Computed values

## the gas-phase ligand exchange ZrF4 + GeH4 → ZrHF3 + GeH3F
collision-limit rate theory on ωB97M-V//ωB97X-D3(BJ) results
remark: not checked against measurements; no saddle was found, and the real rate may be far lower
upper bound on log10(reaction probability per collision) at 100 °C (high-pressure limit): -21.6
upper bound on log10(reaction probability per collision) at 200 °C (high-pressure limit): -16.8
upper bound on log10(reaction probability per collision) at 300 °C (high-pressure limit): -13.6
upper bound on log10(reaction probability per collision) at 400 °C (high-pressure limit): -11.4

## Sc(OH)2Br + H2O → Sc(OH)3 + HBr (gas-phase protonolysis)
collision-limit rate theory on ωB97M-V//ωB97X-D3(BJ) results
remark: this method missed its lab check on rates; no saddle was found, and the real rate may be far lower; a structure keeps a stray imaginary mode
upper bound on log10(reaction probability per collision) at 100 °C (high-pressure limit): -7.4
upper bound on log10(reaction probability per collision) at 200 °C (high-pressure limit): -5.9
upper bound on log10(reaction probability per collision) at 300 °C (high-pressure limit): -4.9
upper bound on log10(reaction probability per collision) at 400 °C (high-pressure limit): -4.2